DFT results

Sc3AsTe2 (space group C2/m, monoclinic) was studied in r2SCAN, where its hyperbolic bandwidth equals 0.23 eV, its chroma equals 3, its L* equals 59.7, its CIELAB a* equals -1, its CIE b* equals -3 and its lowest plasma energy ħω_p over all polarisations equals 2.51 eV.

Nd2Cu2Hg (space group P4/mbm, tetragonal) was studied in r2SCAN, where its hyperbolic bandwidth equals 0.00 eV, its chroma equals 9, its L* equals 75, its CIELAB a* equals 1, its CIE b* equals 9 and its lowest plasma energy ħω_p over all polarisations equals 3.74 eV.

HfSe (space group P-6m2, hexagonal) was studied in r2SCAN, where its hyperbolic bandwidth equals 0.00 eV, its chroma equals 4, its L* equals 74, its CIELAB a* equals 2, its CIE b* equals 3 and its solar-weighted absorptance of a planar surface equals 53 %.

Sc3NiC4 (space group Immm) was studied in r2SCAN, where its hyperbolic bandwidth equals 0.23 eV, its chroma equals 7, its L* equals 71, its CIELAB a* equals 2, its CIE b* equals 7 and its lowest plasma energy ħω_p over all polarisations equals 1.61 eV.

Within r2SCAN, ordered NbW0.5Mo0.5 (space group Fm-3m, cubic) is found to have a hyperbolic bandwidth of 0.00 eV, a chroma of 2, a L* of 78.6, a CIELAB a* of 2, a CIE b* of -1 and a lowest plasma energy ħω_p over all polarisations of 8.17 eV.

Zr2CuSb3 (space group P-4m2, tetragonal) was studied in r²SCAN+rVV10, where its hyperbolic bandwidth equals 0.05 eV, its chroma equals 2, its L* equals 71, its CIELAB a* equals 2, its CIE b* equals 0.0 and its lowest plasma energy ħω_p over all polarisations equals 1.84 eV.

InSnSb (space group Imm2, orthorhombic) was studied in r2SCAN, where its hyperbolic bandwidth equals 0.00 eV, its chroma equals 0.0, its L* equals 90.3, its CIELAB a* equals 0.00, its CIE b* equals 0.0 and its lowest plasma energy ħω_p over all polarisations equals 6.91 eV.

Within r2SCAN, Sr4Zn3Ge (space group Pmm2) is found to have a hyperbolic bandwidth of 0.00 eV, a chroma of 4, a L* of 73.5, a CIELAB a* of 4, a CIE b* of 2 and a lowest plasma energy ħω_p over all polarisations of 1.27 eV.